First-principles data

At the DFT-r2SCAN level, rhombohedral Sc<sub>5</sub>N<sub>4</sub>(10-14) [R-3m, rhombohedral] shows a work function of 2.87 eV. At the DFT-r2SCAN level, triclinic Pd<sub>13</sub>B<sub>2</sub>(1-14) [P-1, triclinic] shows a work function of 5.05 eV. At the r2SCAN+rVV10 level, cubic RhTe<sub>2</sub>(110) [Pa-3, cubic] shows a work function of 4.86 eV. According to DFT-r2SCAN, the (011) surface of Zr2Ta3Ge4 [P21/c] has a work function of 3.97 eV. According to DFT-r2SCAN, rhombohedral Ba<sub>12</sub>MgAu<sub>7</sub>(10-11) [R-3, rhombohedral] has a work function of 2.32 eV. According to DFT-r2SCAN, rhombohedral Li<sub>2</sub>AgIn<sub>2</sub>(01-12) [R-3m, rhombohedral] has a work function of 3.51 eV. At the DFT-PBEsol level, tetragonal TlCu<sub>4</sub>Se<sub>3</sub>(101) [P4/mmm, tetragonal] shows a work function of 4.51 eV. At the DFT-r2SCAN level, trigonal Hf<sub>2</sub>Zr<sub>3</sub>N<sub>4</sub>(10-12) [P-3m1, trigonal] shows a work function of 2.84 eV. According to DFT-r2SCAN, orthorhombic Zr<sub>3</sub>C<sub>2</sub>(013) [Fddd, orthorhombic] has a work function of 3.38 eV. According to DFT-r2SCAN, the (111) surface of Y6RhAg5 [Cmmm] has a work function of 3.07 eV. At the DFT-r2SCAN level, tetragonal Rh<sub>2</sub>CdGe(101) [P4/mmm, tetragonal] shows a work function of 4.52 eV. At the DFT-r2SCAN level, orthorhombic Zr<sub>2</sub>Co<sub>3</sub>Ge<sub>4</sub>(001) [Cmce, orthorhombic] (no spin) shows a work function of 4.15 eV. According to r2SCAN+rVV10, the (0001) surface of TiRh3Zn2 [P-3m1] has a work function of 4.77 eV. At the DFT-r2SCAN level, tetragonal In<sub>2</sub>AsSe(100) [P4/mmm, tetragonal] shows a work function of 4.22 eV. According to DFT-r2SCAN, trigonal Ir<sub>2</sub>Al<sub>3</sub>(11-20) [P-3m1, trigonal] has a work function of 4.80 eV. At the DFT-r2SCAN level, tetragonal Pt<sub>2</sub>ZnAl(001) [P4/mmm, tetragonal] shows a work function of 4.14 eV. At the DFT-r2SCAN level, orthorhombic Nd<sub>2</sub>CuSn<sub>6</sub>(111) [Cmmm, orthorhombic] shows a work function of 3.78 eV. At the r2SCAN+rVV10 level, orthorhombic ScNiZn(041) [Cmcm, orthorhombic] (no spin) shows a work function of 3.68 eV. According to DFT-r2SCAN, hexagonal Ho<sub>2</sub>In(21-30) [P6<sub>3</sub>/mmc, hexagonal] has a work function of 3.45 eV. According to DFT-r2SCAN, rhombohedral Li<sub>2</sub>CuGa<sub>2</sub>(01-15) [R-3m, rhombohedral] has a work function of 2.76 eV. According to DFT-r2SCAN, the (1-30) surface of Ni16GeP5 [P-1] (no spin) has a work function of 4.91 eV. According to DFT-r2SCAN, tetragonal La<sub>2</sub>Ni<sub>4</sub>SnSb<sub>3</sub>(112) [P-4m2, tetragonal] (no spin) has a work function of 3.97 eV. At the DFT-r2SCAN level, tetragonal UPt<sub>8</sub>(411) [I4/mmm, tetragonal] shows a work function of 4.88 eV. According to DFT-r2SCAN, PbMo<sub>6</sub>S<sub>8</sub> Chevrel phase(11-20) has a work function of 5.31 eV. At the DFT-r2SCAN level, hexagonal SrNi<sub>2</sub>Pt<sub>3</sub>(20-21) [P6/mmm, hexagonal] shows a work function of 3.87 eV. According to r2SCAN+rVV10, monoclinic K<sub>5</sub>Bi<sub>4</sub>(001) [C2/m, monoclinic] has a work function of 2.32 eV. According to DFT-r2SCAN, the (100) surface of La3Ni2Ga2 [Pbcm] (no spin) has a work function of 2.79 eV. According to DFT-PBEsol, the (102) surface of Ti2Ge3Si [Pmma] has a work function of 4.72 eV. At the DFT-r2SCAN level, monoclinic La<sub>5</sub>Si<sub>3</sub>(021) [C2/m, monoclinic] shows a work function of 2.47 eV. At the DFT-r2SCAN level, tetragonal YNiRh<sub>2</sub>B(221) [P4/mmm, tetragonal] (no spin) shows a work function of 3.90 eV. According to DFT-PBEsol, cubic Ti<sub>6</sub>ZnSb(111) [Pm-3, cubic] has a work function of 3.68 eV. According to DFT-r2SCAN, tetragonal HoRh<sub>2</sub>Ge<sub>2</sub>(001) [I4/mmm, tetragonal] has a work function of 2.77 eV.